Calculated properties

β-Si3N4(0001) with surface group densities of 6.0 nm⁻² for NH2 and 6.0 nm⁻² for NH, etch step (*N)2(*NH)Si(SH) + HCl(g) → (*N)2(*NH)SiCl + H2S(g) (HCl replacing SH), 1.50 nm² cell; HSE06-D3(BJ)//r²SCAN+rVV10 with a ωB97M-V cluster correction (remark: r2SCAN+rVV10 missed its lab check on barriers; a higher saddle may lie on the way; a lower path may exist; a proton is already shared or passed in the adsorbed state; the saddle may be that of another motion); ΔE‡ relative to the adsorbed reactants 2.32 eV
α-cristobalite SiO2(101) with 4.9 single silanols per nm², reaction O-Zr(NEtMe)3* + N2H4 → O-Zr(NEtMe)2(NHNH2)* + HNEtMe (co-reactant's ligand exchange; following O-H* + Zr(NEtMe)4 → O-Zr(NEtMe)3* + HNEtMe; the grafted Zr is bonded to one O and one OH of the surface), 1.63 nm² cell; RPBE//r²SCAN+rVV10 (remark: r2SCAN+rVV10 missed its lab check on barriers; a barrierless path may exist; a higher saddle may lie on the way; a lower path may exist); barrier height ΔE‡ referenced to the adsorbed reactant state 0.96 eV; transition-state energy relative to the separated reactants 0.66 eV